Simulation summary

Formula	System	Theory	Remark	Result
substitutional P on the C site with added H near the SiO2/4H-SiC{0001} interface	3.8 Å from the SiO2/4H-SiC(0001) Si-face interface (interface 1), on the 4H-SiC side	TASK	one site in one model; the passivant doesn't stay bonded at the defect; the same calculation in HSE06 missed its lab check	+2/0 CTL referenced to the 4H-SiC VBM 1.06 eV
RuAl(110)/FE-Hf0.5Zr0.5O2(001) (Pca2_1)/RuAl(110) junction at zero bias (short circuit)	8 cation planes thick, ordered alloy, CsCl-type RuAl strained to the film, abrupt single-domain model, polarization referenced to cubic fluorite, 1/2 H added per outermost cation at the top interface, P pointing away from the top interface	r2SCAN+rVV10	not checked against measurements	out-of-plane zero-field polarization of the structure at the film center, relative to cubic fluorite 56.4 μC/cm2; electric displacement at the centre of the film 57.0 μC/cm2; out-of-plane strain at the film center relative to bulk with the same in-plane lattice parameters -0.1 %; mean cation–anion relative polar displacement along the plane normal in the bulk 0.29 angstrom
monoclinic HfO2(001) after fluorination, with 7.6 F atoms/nm² in bridge sites	F atom (in C5HF6O2; bonded to C; F-C 1.33 Å; one of 3 alike) of reacted hexafluoroacetylacetone (enol) (split into C5HF6O2 (on Hf) and H (on O)), areal coverage of 0.95 per square nanometer	PBEsol ΔSCF on r2SCAN+rVV10 geometries	its lab check passed, but had no case like this; one of several forms of this termination; the surface is metastable, as it has a lower form; other products may be lower	F 1s core ionization energy (relative to the vacuum level of the surface with no adsorbate, calibrated using one experimental peak) 693.73 eV
adsorbate-free GaSb(110)	etch step NF3(g) → F (on 1 Ga) + NF2 (on 1 Sb) (NF3 breaking its N-F bond), 1.58 nm² surface cell	r2SCAN+rVV10	charges from the smooth valence density	Bader charge of the reacting Ga atom at the transition state 0.45 e; Bader charge of the reacting N atom at the transition state 0.84 e; Bader charge of the reacting F atom at the transition state -0.41 e
tin(IV) dimethylamide adsorbed on the bare (111) surface of Al	adsorbed as the whole molecule, 0.91 per square nanometre	r2SCAN+rVV10	partly dissociated, with a bond stretched by over 18%; at best metastable, as a reacted form is lower in r2SCAN+rVV10; some Bader basins are ill defined	net atoms-in-molecules (Bader) charge on the adsorbate -1.41 e
amorphous In-Ga oxide (In:Ga = 1:2)	Ga atom (bonded to 4 O; 3.33 Å from the defect) at an O vacancy holding two H (charge +2; as one H on metal and a hydroxyl; the missing O was bonded to 2 In and 1 Ga; nearest metals Ga at 1.9 Å, In at 2.3 Å, In at 2.4 Å, In at 3.4 Å and Ga at 3.5 Å)	r²SCAN	not checked against measurements; a learned potential made the glass; includes a lasting rearrangement of the glass; without the cell's charged background, about 0.2 eV higher per unit of positive charge; with the core hole its sign may differ	Ga 1s binding energy shift without final-state effects, relative to the Ga average in the defect-free film 0.06 eV; ΔEB(Ga 1s, initial state) with respect to the same site in the defect-free cell 0.07 eV
low-cristobalite SiO2(101) (single-silanol coverage: 4.9 nm⁻²)	band of the O-H stretch of hydrogen-bonded OH bonded to Si (mixed with the O-H stretch of weakly hydrogen-bonded OH bonded to Hf and Si; one mode per cell) at the reacting site after the step O-HfCl3* + Me2NNH2 → O-HfCl2(NHNMe2)* + HCl (earlier: HfCl4 binds at O-H and loses Cl as HCl), cell area 1.6 nm²	PBEsol	such values missed their lab check in r2SCAN+rVV10; the product may have lower forms	ν̃_harm 3412 1/cm
intralayer N interstitial in free-standing monolayer InSe	-	r2SCAN+rVV10	not checked against measurements	binding energy of the free neutral atom to the sheet (positive if bound) 2.28 eV